First-principles data

A Ta–vacancy defect pair (Ta_{Hf}–v_{O}) in ZrHfO4 (#7) (polar orthorhombic phase, Hf and Zr in alternate (001) planes, charge -2, spin 1/2, on the O site with 1 Hf and 2 Zr at a mean 2.11 Å, about C1 symmetry, nucleus: O with 1 Hf at 2.05 Å, 1 Ta at 2.12 Å and 1 Zr at 2.15 Å, 2.12 Å from the atom with the most spin) was studied in DFT-HSE06, where its ¹⁷O principal hyperfine coupling constant (smallest in magnitude) equals -0.33 MHz, its oxygen-17 hyperfine interaction tensor eigenvalue with the middle absolute value equals -0.34 MHz, its ¹⁷O HFC principal value A_ii (greatest in magnitude) equals -14.1 MHz and its core-polarisation term of the isotropic ¹⁷O HFCC equals 2.41 MHz.